We ran WC on the (100) surface of WAs2 (space group C2/m) (12.0 Å film) and found that its density of states within about 0.2 eV of the Fermi energy is 0.590 states/eV per atom.

When the (110) surface of BeOs2Si (space group Fm-3m) (8.1 Å film) is calculated with GGA-PBEsol, the average nearest-neighbor distance ⟨d_NN⟩ is 2.446 Å, the film thickness (nucleus to nucleus) is 6.133 Å and the shortest interatomic distance is 2.430 Å.

We ran PBEsol+D3(BJ) on ordered ZnTe0.25Se0.75 (space group No. 215) and found that its hole effective mass (harmonic mean over directions) is 0.180 m0.

When rock-salt TiC (space group Fm-3m) is calculated with revPBE, the density of states within about 0.2 eV of the Fermi energy is 0.147 states/eV per atom.

We ran GGA-PBE on the Ta_Pt defect in a sheet of platinum ditelluride (PtTe2) (substituted fraction x = 1/12) and found that its total spin moment per cell is 0.999 Bohr magnetons and its max. atomic spin moment m_s is 0.385 Bohr magnetons.

We ran GGA-PBEsol on tungsten ruthenium oxide (WRuO4) (space group No. 65) (-2% biaxial strain in the (010) plane, {110} in the parent tetragonal cell) and found that its density of states within about 0.4 eV of the Fermi energy is 0.473 states/eV per atom.

We ran HSE06 hybrid DFT on GeSc2S4 (space group No. 119) and found that its computed smallest direct gap is 1.661 eV.

We ran PBE+D3(BJ) on the Vac_Ga (q = 0) defect (site 7 of 8) in ordered GaSe0.875S0.125 (space group No. 1) (calculated in a cell of 32 atoms) and found that its average outward breathing displacement of the defect's nearest neighbours is -0.282 Å and its greatest distance moved by any host atom is 1.236 Å.

We ran GGA-PBEsol on the Ni_Au defect in 2H-gold (substituted fraction x = 1/36) and found that its density of states within about 0.4 eV of the Fermi energy is 0.385 states/eV per atom.

When the VNbCN (11-20) surface (space group No. 156) (7.2 Å slab) is calculated with GGA-PBE, the density of states within about 0.2 eV of the Fermi energy is 0.781 states/eV per atom.

We ran r2SCAN+D3(BJ) on the (010) surface plane of Pt3Au2Ag intermetallic (space group No. 38) (8.3 Å slab) (remark: doubtful: it includes the strain energy of another functional's geometry) and found that its E_surf is 2.03 J m-2.

When HgZnSeTe (space group P3m1) is calculated with GGA-PBEsol, the E_form is -0.34 eV/atom.

When NbSi2C3 (space group No. 36) is calculated with GGA-PBE (remark: doubtful: the cell and its end members may not have kept one structure), the ΔH_mix relative to SiC (P63mc) and NbC (P63mc) is 333.1 meV per atom.

We ran RPBE on the S_N defect (next to 4 Mo and 2 Nb) in niobium molybdenum nitride (NbMoN2) (space group No. 44) (x_S = 25%) and found that its density of states within about 0.4 eV of the Fermi energy is 0.311 states/eV per atom.

We ran SevenNet-l3i5 (machine-learned potential) on Te (space group Pm-3m) and found that its Voigt–Reuss–Hill shear modulus is 7.10 GPa, its polycrystalline Young's modulus (Hill) is 20.28 GPa, its elastic modulus C11 is 73.74 GPa, its elastic modulus C12 is 32.81 GPa and its elastic modulus C44 is 2.83 GPa. Experiment gives Te (A8, P3121) a Young's modulus of 41.2 GPa. Experiment gives Te (trigonal, P3121) a shear modulus of 16 GPa.

We ran GGA-PBEsol on Ga2PN (space group No. 115) and found that its ΔH_mix relative to GaP (F-43m) and GaN (F-43m) is 236.0 meV per atom.

When the zinc blende Si0.5Ge0.5 (110) surface (d_slab = 7.8 Å, hydrogen termination) is calculated with GGA-PBEsol, the excess energy per unit surface area vs. the bulk and free H2 molecules is 0.263 J m-2.

We ran rev-vdW-DF2 on the As_Se defect (next to 3 Sb) in a sheet of GeSb2Se4 (with 25% arsenic and +2.4% equibiaxial strain in the sheet plane) (remark: doubtful) and found that its total spin moment per cell is 0.208 Bohr magnetons and its max. atomic spin moment m_s is 0.042 Bohr magnetons.

We ran GGA-PBEsol on the B1 lithium hydride (110) surface (7.0 Å slab) and found that its E_vac − E_VBM is 4.06 eV.

We ran rVV10 on the FeB-type hafnium monosilicide (100) surface (10.2 Å slab) (remark: doubtful: it includes the strain energy of another functional's geometry) and found that its E_surf is 2.61 J m-2.

We ran GGA-PBE on the (100) surface of SrZrAg2Ga2 (space group Imm2) (8.6 Å film) and found that its work function Φ is 3.45 eV.

When the Te_As defect (site 3 of 5) in ordered In0.8Ga0.2As (space group No. 160) (substituted fraction x = 1/20) is calculated with revTPSS (remark: doubtful: it includes the strain energy of another functional's geometry), the substitutional energy is 0.18 eV.

When the (100) surface of alpha-cristobalite SiO2 (space group P41212) (7.6 Å film) is calculated with GGA-PBE, the average nearest-neighbor distance ⟨d_NN⟩ is 1.628 Å, the film thickness (nucleus to nucleus) is 4.601 Å and the shortest interatomic distance is 1.622 Å.

When the (11-20) surface of MoTiC2 (space group P-6m2) (7.1 Å film) is calculated with GGA-PBE (remark: doubtful: it includes the strain energy of another functional's geometry), the E_surf is 2.09 J m-2.